crystal & symmetry & case & method & remark & result \\
\hline
GeHfO$_{8}$Ti$_{2}$ & Cmmm, #65 & - & SCAN+rVV10 & doubtful: it includes the strain energy of another functional's geometry & formation energy from the elements -3.15 eV/atom \\
IrNb$_{2}$Ni$_{2}$Ta & I4/mmm, #139 & - & HISS & - & volume per atom 14.5 Å³ per atom \\
CaHOF & R3m & -0.8% biaxial strain in the (0001) plane & vdW-DF3-opt2 & - & calculated bandgap energy 4.79 eV \\
ClCs$_{2}$Hg & Cmcm, #63 & - & PET-OMat-S (machine-learned potential) & - & volume per atom 49.7 Å³ per atom \\
Li$_{2}$S$_{2}$ScSe$_{2}$Y & P2/m, #10 & - & r2SCAN & - & mean clamped-ion dielectric constant 6.124; long-wavelength refractive index n$_{∞}$ averaged over polarisation directions 2.475 \\
AgCuF$_{6}$ & P312, #149 & strained +2.4% in shear between [11-20] and [1-100] & WC & doubtful: a missing or small moment may come from starting with too little spin, or none & largest atomic spin magnetic moment 0.000 μ_B \\
zinc oxide & P3m1, #156 & - & HSE06 & - & lowest optical-branch frequency at the BZ center (negative for an imaginary mode) 32.60 cm^-1 \\
CuGa$_2$AsS$_2$ & #119 & - & PBEsol & without LO-TO splitting & highest phonon wavenumber at q = 0 (without LO–TO splitting) 344 cm^-1 \\
BaCuP & I4$_{1}$md, #109 & - & PBEsol & - & volume per atom 22.2 Å³ per atom \\
Ag$_{2}$HgSe$_{3}$SiTe & Cm, #8 & - & optB86b-vdW & doubtful: it includes the strain energy of another functional's geometry & formation energy from the elements -0.14 eV/atom \\
CoW & Pm-3m, #221 & using the CoFe cell parameters & PET-OMat-S (machine-learned potential) & without LO-TO splitting & highest phonon wavenumber at q = 0 (without LO–TO splitting) 186 cm^-1 \\
Ba3InO & Pm-3m & +3% biaxial strain in the (001) plane & TM & - & volume per atom 33.6 Å³ per atom \\